PBEsol predicts that orthorhombic TiWSi₄ [F222] has a density of states within about 0.2 eV of the Fermi level of 0.332 states/eV per atom, a shear modulus (Hill average) of 134.4 GPa, a Young's modulus (Hill average) of 325.6 GPa, a Drude plasma energy (mean over directions) of 3.471 eV, a resistivity times mean free path, ρλ (mean over directions) of 19.29 10⁻¹⁶ Ω m² and a Poisson's ratio (Hill average) of 0.211.

OFR2 gives Pt2Mo-type VNi2 [Immm] (+0.8% biaxial strain in the (010) plane) a density of states within about 0.2 eV of the Fermi level of 0.869 states/eV per atom and a mean Fermi velocity of 3.373 10⁵ m/s.

r²SCAN predicts that tetragonal Ti₃Ni [P4/mmm] (on the lattice of Zr3Ni) has a density of states within about 0.2 eV of the Fermi level of 1.636 states/eV per atom, a mean Fermi velocity of 1.640 10⁵ m/s, a Drude plasma energy (mean over directions) of 2.603 eV, a Drude plasma energy (in the basal plane) of 2.870 eV, a Drude plasma energy (along c) of 1.964 eV and a resistivity times mean free path, ρλ (mean over directions) of 14.44 10⁻¹⁶ Ω m².

HSEsol predicts that base-centered orthorhombic (BCO) NiTi (-0.5% biaxial strain in the (001) plane) has a density of states within about 0.2 eV of the Fermi level of 0.247 states/eV per atom, a mean Fermi velocity of 4.121 10⁵ m/s, an energy relative to the unstrained cell of 0.340 meV/atom and a mean in-plane stress, positive in tension of -1.114 GPa.

rVV10 predicts that Cu2CrBr6 [R-3] has a density of states within about 0.2 eV of the Fermi level of 0.921 states/eV per atom, a spin polarisation near the Fermi level of -62.93 % and a largest spin moment on one atom of 2.863 μB.

PBEsol gives tetragonal W₂IrRu [I4/mmm] a density of states within about 0.2 eV of the Fermi level of 0.759 states/eV per atom, a mean Fermi velocity of 6.085 10⁵ m/s, a shear modulus (Hill average) of 170.5 GPa, a Young's modulus (Hill average) of 439.5 GPa, an elastic constant C11 of 477.3 GPa and an elastic constant C12 of 292.9 GPa.

PBEsol predicts that orthorhombic La₂OTe₂ [Ibam] (on the lattice of La2OSe2) has a density of states within about 0.2 eV of the Fermi level of 0.059 states/eV per atom.

HSE06 predicts that tetragonal In₃Ge [I4/mmm] (on the lattice of In3Sn) (remark: doubtful: it relaxed to a cell whose proportions differ from the given one's by over 8%) has a density of states within about 0.2 eV of the Fermi level of 0.431 states/eV per atom and a mean Fermi velocity of 10.02 10⁵ m/s.

HSE06 predicts that tetragonal Zr₂N [I4₁/amd] has a density of states within about 0.2 eV of the Fermi level of 0.304 states/eV per atom.

TM predicts that cubic Ba₂ZrNbO₆ [Fm3̄m] (at 6 GPa) has a density of states within about 0.2 eV of the Fermi level of 0.209 states/eV per atom.

vdW-DF-cx predicts that tetragonal TaMoSi₂P₂ [P4mm] has a density of states within about 0.2 eV of the Fermi level of 0.349 states/eV per atom.

rVV10 predicts that rhombohedral Hf₅C [R3̄m] has a density of states within about 0.2 eV of the Fermi level of 1.022 states/eV per atom, a shear modulus (Hill average) of 58.28 GPa, a Young's modulus (Hill average) of 150.4 GPa, an elastic constant C11 of 234.5 GPa, an elastic constant C12 of 74.15 GPa and an elastic constant C13 of 58.12 GPa.

LDA gives monoclinic Ti₂NbV₂Fe [C2/m] (-4.5% biaxial strain in the (100) plane, other dimensions held) (remark: doubtful: the average over energy may be far from the value at the Fermi level itself, and can even change the other way) a density of states within about 0.2 eV of the Fermi level of 0.833 states/eV per atom.

SCAN+rVV10 gives Mg2SiSn [I4/mmm] a density of states within about 0.2 eV of the Fermi level of 0.346 states/eV per atom and a mean Fermi velocity of 11.91 10⁵ m/s.

r²SCAN gives tetragonal TiIn [P4/mmm] a density of states within about 0.2 eV of the Fermi level of 0.701 states/eV per atom and a mean Fermi velocity of 4.121 10⁵ m/s.

HSE06 gives NbMo2C [Cmcm] (on the lattice of NbV2C) a density of states within about 0.2 eV of the Fermi level of 0.419 states/eV per atom.

HSE06 predicts that orthorhombic CaYIr₂Ga [Imm2] (+1.5% shear strain between [001] and [100]) has a density of states within about 0.2 eV of the Fermi level of 0.425 states/eV per atom, an energy relative to the unstrained cell of 0.655 meV/atom and a shear stress of 0.698 GPa.

r²SCAN gives CuIn2 [Fm-3m] a density of states within about 0.2 eV of the Fermi level of 0.324 states/eV per atom and a mean Fermi velocity of 13.11 10⁵ m/s.

PBEsol gives Rh5Ge3 [Cmmm] a density of states within about 0.2 eV of the Fermi level of 0.409 states/eV per atom, a shear modulus (Hill average) of 92.64 GPa, a Young's modulus (Hill average) of 244.5 GPa, a Poisson's ratio (Hill average) of 0.320, a longitudinal speed of sound in a polycrystal of 5.623 km/s and a transverse speed of sound in a polycrystal of 2.894 km/s.

r²SCAN predicts that cubic Pt₂GeSi [Fm3̄m] (on the lattice of Ru2GeSi) has a density of states within about 0.2 eV of the Fermi level of 0.277 states/eV per atom and a mean Fermi velocity of 10.75 10⁵ m/s.

HSE06 gives inverse Heusler Fe₂CoSi (remark: doubtful: the run may have ended in a false, metastable or unconverged electronic or spin state) a density of states within about 0.2 eV of the Fermi level of 0.599 states/eV per atom, a spin polarisation near the Fermi level of -57.72 % and a largest spin moment on one atom of 3.038 μB.

optB86b-vdW predicts that rhombohedral SrCaNiGa [R3m] has a density of states within about 0.2 eV of the Fermi level of 0.865 states/eV per atom and a mean Fermi velocity of 3.788 10⁵ m/s.

PBEsol predicts that orthorhombic CaLaAg₄ [Imm2] has a density of states within about 0.2 eV of the Fermi level of 0.592 states/eV per atom, a shear modulus (Hill average) of 18.36 GPa, a Young's modulus (Hill average) of 50.34 GPa, a Poisson's ratio (Hill average) of 0.371, a longitudinal speed of sound in a polycrystal of 3.480 km/s and a transverse speed of sound in a polycrystal of 1.577 km/s.

PBEsol predicts that PtSnTe3S [P3m1] has a density of states within about 0.2 eV of the Fermi level of 0.507 states/eV per atom.

SCAN+rVV10 predicts that tetragonal TaHfWMo [P4mm] has a density of states within about 0.2 eV of the Fermi level of 1.114 states/eV per atom and a mean Fermi velocity of 5.061 10⁵ m/s.

HSE06 gives tetragonal Pd₈Te [I4/mmm] (+1% uniaxial strain along [001]) a density of states within about 0.2 eV of the Fermi level of 0.573 states/eV per atom, an energy relative to the unstrained cell of 0.393 meV/atom and a uniaxial stress, positive in tension of 0.867 GPa.

vdW-DF-cx predicts that tetragonal Ti₂Ag [I4/mmm] has a density of states within about 0.2 eV of the Fermi level of 0.623 states/eV per atom, a mean Fermi velocity of 3.508 10⁵ m/s, a Drude plasma energy (mean over directions) of 3.916 eV, a Drude plasma energy (in the basal plane) of 3.560 eV, a Drude plasma energy (along c) of 4.544 eV and a resistivity times mean free path, ρλ (mean over directions) of 14.35 10⁻¹⁶ Ω m².

r²SCAN predicts that CaLaRu2Sn2 [P4mm] (+4.5% biaxial strain in the (001) plane) has a density of states within about 0.2 eV of the Fermi level of 0.549 states/eV per atom, an energy relative to the unstrained cell of 53.16 meV/atom and a mean in-plane stress, positive in tension of 7.298 GPa.

r²SCAN+SOC predicts that trigonal BaLa₂Se₃ [P3̄m1] has a density of states within about 0.2 eV of the Fermi level of 0.453 states/eV per atom.

PBEsol+SOC gives tetragonal NdOs₂Al₂B [P4/mmm] (remark: doubtful) a density of states within about 0.2 eV of the Fermi level of 2.647 states/eV per atom and a largest spin moment on one atom of 0.013 μB.

PBEsol gives tetragonal ZrTaV₂Ge₂ [P4mm] a density of states within about 0.2 eV of the Fermi level of 0.428 states/eV per atom, a shear modulus (Hill average) of 66.31 GPa, a Young's modulus (Hill average) of 177.6 GPa, an elastic constant C11 of 229.8 GPa, an elastic constant C12 of 208.2 GPa and an elastic constant C13 of 106.2 GPa.

LAK predicts that tetragonal AuAgIn₄ [P4/mmm] has a density of states within about 0.2 eV of the Fermi level of 0.326 states/eV per atom.